Calculated properties

When Si(110) contacted by Tl is calculated with r²SCAN, the specific interfacial energy is 0.950 J/m².

When WSi2 on CdSe(000-1) is calculated with r²SCAN, the specific interfacial energy is 1.88 J/m².

When Li on SiGe(001) is calculated with r²SCAN, the specific interfacial energy is -0.950 J/m².

We ran r²SCAN on InP(110) contacted by PdSi and found that its specific interfacial energy is 0.752 J/m².

We ran r²SCAN on CdSe(0001) contacted by Eu and found that its specific interfacial energy is -3.94 J/m².

When Ba on AlSb(001) is calculated with r²SCAN, the specific interfacial energy is -2.53 J/m².

When PdIn on BeTe(001) is calculated with r²SCAN, the specific interfacial energy is 0.818 J/m².

We ran r²SCAN on BeTe(001) contacted by Ti3SiC2 and found that its specific interfacial energy is -0.417 J/m².

When Ga2AsSb(110) contacted by NiSi is calculated with r²SCAN, the specific interfacial energy is 1.01 J/m².

When ZrC on Cd2SeTe(001) is calculated with r²SCAN, the specific interfacial energy is 0.838 J/m².

When Ge(111) contacted by CaSi2 is calculated with r²SCAN, the specific interfacial energy is -0.435 J/m².

When SiGe(100) contacted by Mg is calculated with r²SCAN, the specific interfacial energy is 0.414 J/m².

We ran r²SCAN on BeTe(001) contacted by Cu and found that its specific interfacial energy is 1.20 J/m².

When Cd2SeTe(110) contacted by WSi2 is calculated with r²SCAN, the specific interfacial energy is 1.93 J/m².

We ran r²SCAN on CdSe(000-1) contacted by Zr and found that its specific interfacial energy is -1.29 J/m².

When GaP(110) contacted by Ga is calculated with r²SCAN, the specific interfacial energy is 0.822 J/m².